Simulation summary

crystal, case, method, remark, "energy of reaction of ½F2 with the oxygen vacancy of charge 0 to give a filled site of charge +1 (Fermi level at the bottom of the conduction band, negative if energetically favourable) [eV]", "energy of reaction of ½F2 with the oxygen vacancy of charge +2 to give a filled site of charge +1 (Fermi level at the bottom of the conduction band, negative if energetically favourable) [eV]"
fluorine-on-oxygen substitutional defect in InGaZnO4 (amorphous), "at an O site originally bonded to Ga at 1.89 Å, Zn at 1.95 Å, In at 2.12 Å", HSE06 (relaxed in HSE06), a learned potential made the glass; not checked against measurements; one site in one model, -4.83, -4.94